{"compound": "freestanding (101)-oriented Hf0.5Zr0.5O2 thin film 8 cation layers thick, cut from the ferroelectric orthorhombic Pca2_1 phase", "system": "polar axis c, Hf and Zr in alternate planes, with 1 × (O replaced by N on the positive face and H⁺ added on the negative face) per 37 Å² cell", "method": "HSE06 on r2SCAN+rVV10 geometries", "remark": "not checked against measurements; sensitive to the arrangement of H; the k-mesh can miss a band edge", "depth of the conduction band minimum below the vacuum level of the positive polar face [eV]": 2.24}
{"compound": "freestanding (101)-oriented ZrO2 thin film 8 cation layers thick, cut from the ferroelectric orthorhombic Pca2_1 phase", "system": "polarization along c, H2O adsorbed on both sides, 5 per side per 37 Å² surface cell", "method": "one-shot HSE06 on r2SCAN+rVV10 orbitals and geometries", "remark": "not checked against measurements; it may have no barrier to the lower form; some molecules are loosely bound and turn easily; sensitive to the arrangement of H; only metastable; the k-mesh can miss a band edge", "depth of the conduction band minimum below the vacuum level of the positive polar face [eV]": 0.45, "calculated energy band gap (counting any surface states) [eV]": 4.60}
{"compound": "free-standing GeO2(101) thin film (rutile, P42/mnm, 6 cation layers)", "system": "2 added O per 46 Å² on each face, bound as peroxide, 2×1 supercell", "method": "one-shot HSE06 on r2SCAN+rVV10 orbitals and geometries", "remark": "not checked against measurements; the k-mesh can miss a band edge", "depth of the bulk conduction band minimum below the mean vacuum level of the two faces [eV]": 6.30}
{"compound": "a free-standing (110) film of 4 cation layers cut from α-PbO2-type (Pbcn) TiO2", "system": "indexed on a 4.5 × 5.5 × 4.9 Å cell, with 3 H2O taken up on each face per 35 Å² cell", "method": "one-shot HSE06 on r2SCAN+rVV10 orbitals and geometries", "remark": "not checked against measurements; some molecules are loosely bound and turn easily; sensitive to the arrangement of H; one-shot gaps come out too wide in this compound; the k-mesh can miss a band edge", "electron affinity of the surface with the higher vacuum level [eV]": 3.26, "depth of the conduction band minimum below the lower of the two surface vacuum levels [eV]": 2.85, "calculated energy band gap (counting any surface states) [eV]": 4.78}
{"compound": "β-Ga2O3 film (C2/m phase, (001) orientation, free-standing, 5 cation layers)", "system": "indices based on a 12.2 × 3.0 × 5.8 Å unit cell, bare surfaces", "method": "r2SCAN+rVV10", "remark": "not checked against measurements; the k-mesh can miss a band edge", "electron affinity (E_vac − bulk E_C), higher-E_vac face [eV]": 6.74}
{"compound": "self-supporting (101)-cut sheet of tetragonal anatase (I41/amd) TiO2 made up of 6 layers of cations", "system": "2×1 surface cell, unpassivated surfaces, 2 Al_Ti and 1 V_O per 39 Å² supercell, dopants in the first (outermost) cation layer", "method": "one-shot HSE06 on r2SCAN+rVV10 orbitals and geometries", "remark": "not checked against measurements; one-shot gaps come out too wide in this compound; the k-mesh can miss a band edge", "surface electron affinity on the side of the slab closer to the dopants [eV]": 3.76, "χ (surface far from the dopants) [eV]": 4.27, "calculated energy band gap (counting any surface states) [eV]": 4.14}
{"compound": "a free-standing (001) film of 8 cation layers cut from polar orthorhombic (Pca21) HfO2", "system": "polar axis c, 1×2 cell, with 1 × (O²⁻ added on the positive face and O²⁻ taken off on the negative face) per 52 Å² cell", "method": "one-shot HSE06 on r2SCAN+rVV10 orbitals and geometries", "remark": "not checked against measurements; the k-mesh can miss a band edge", "electron affinity (negative polarization face) [eV]": 3.32}